monoclinic ordered Ga₀.₂Al₀.₈P₀.₄Sb₀.₆ (Cm), (010)-oriented surface, 4.2 Å film; HSE03; electron affinity χ: 3.57 eV